First-principles data

We ran r2SCAN+SOC on Mn₂VSi₆ in C222 and found that its orbital moments (spins along b, Mn) is -0.002 μB and its orbital moments (spins along a, Mn) is 0.004 μB.
We ran r2SCAN+SOC on CoRhAl2 in P4/mmm and found that its orbital moments (spins along c, Co) is 0.039 μB and its orbital moments (spins along a, Co) is 0.036 μB.
When FeLaBa₂O₆ in Fm3̄m is calculated with r2SCAN+SOC, the orbital moments (spins along [1 1 −1], O) is 0.002 μB and the orbital moments (spins along [1 −1 0], O) is 0.002 μB.
When Fe2Co5Ni in I4/mmm is calculated with r2SCAN+SOC, the orbital moments (spins along c, Fe) is 0.051 μB and the orbital moments (spins along a, Fe) is 0.054 μB.
We ran r2SCAN+SOC on CrZn12 in I4/mmm and found that its orbital moments (spins along c, Cr) is -0.016 μB and its orbital moments (spins along a, Cr) is -0.016 μB.
When MnSrPF in P4/nmm is calculated with r2SCAN+SOC, the orbital moments (spins along c, Mn) is 0.007 μB and the orbital moments (spins along a, Mn) is 0.007 μB.
When ZnCo₃Fe₂ in Cmmm is calculated with r2SCAN+SOC, the orbital moments (spins along b, Fe) is 0.050 μB and the orbital moments (spins along a, Fe) is 0.049 μB.
When Al₃Rh₂FeTi₃ in P6̄2m is calculated with r2SCAN+SOC, the orbital moments (spins along [210], Fe) is 0.014 μB and the orbital moments (spins along c, Fe) is 0.004 μB.
When VPdS₂ in R3̄m is calculated with r2SCAN+SOC, the orbital moments (spins along [0.50 1 −0.32], Pd) is 0.003 μB and the orbital moments (spins along [0.50 1 −0.32], V) is -0.017 μB.
We ran r2SCAN+SOC on MnRh3Al2 in P4/mmm and found that its orbital moments (spins along c, Mn) is 0.016 μB and its orbital moments (spins along a, Mn) is 0.017 μB.
When V2Au in C2/m is calculated with r2SCAN+SOC, the orbital moments (spins along [1 −0.09 0.57], Au) is 0.004 μB and the orbital moments (spins along [−0.05 −0.24 1], Au) is 0.006 μB.
When CoFeMg in Imma is calculated with r2SCAN+SOC, the orbital moments (spins along a, Fe) is 0.060 μB and the orbital moments (spins along c, Fe) is 0.059 μB.
When Au₂PdMn₂ in C2/m is calculated with r2SCAN+SOC, the orbital moments (spins along [301], Mn) is 0.008 μB, the orbital moments (spins along [301], Pd) is 0.001 μB, the orbital moments (spins along [301], Au) is 0.011 μB and the orbital moments (spins along b, Mn) is 0.008 μB.
We ran r2SCAN+SOC on Pd₁₄FeTa in P4/mmm and found that its orbital moments (spins along c, Fe) is 0.058 μB and its orbital moments (spins along a, Fe) is 0.064 μB.
We ran r2SCAN+SOC on NiCo₃As₄ in Pm and found that its orbital moments (spins along [1 0 0.14], Ni) is 0.002 μB and its orbital moments (spins along [−0.19 0 1], Ni) is 0.001 μB.
When Ir₅CoV₄ in P4/mmm is calculated with r2SCAN+SOC, the orbital moments (spins along c, Co) is 0.070 μB.